First-principles data

Calculations on orthorhombic CdMg2CaO4 (Cmmm, orthorhombic) with LC-ωPBE (remark: doubtful: it includes the strain energy of another functional's geometry) yield an energy relative to the composition-weighted average of Mg3CdO4 and Ca3CdO4 in their Cmmm forms of 113.7 meV per atom. Calculations on orthorhombic ordered CaMg0.5Cd0.5O2 (Cmmm, orthorhombic) with HSE06 (remark: doubtful: it includes the strain energy of another functional's geometry) yield an energy relative to the composition-weighted average of Mg3CdO4 and Ca3CdO4 in their Cmmm forms of 49.79 meV per atom.